Within WC, AgGaIn₂Sc₄ (101̄0) in R3̄m, #166 (5.6 Å thick film) (remark: doubtful: it includes the strain energy of another functional's geometry) is found to have a surface energy σ of 1.40 J/m².

The (001) surface of V11Ir in Immm (12.5 Å film) was studied in r2SCAN, where its DOS within ~0.2 eV of EF equals 1.154 states/eV per atom.

Sr2RuH6 in Fm-3m was studied in LDA, where its theoretical VBM–CBM gap equals 2.12 eV.

The (001) surface of HfNb6Mo2 in C2/m (9.3 Å film) was studied in r2SCAN, where its surface energy σ equals 2.42 J/m².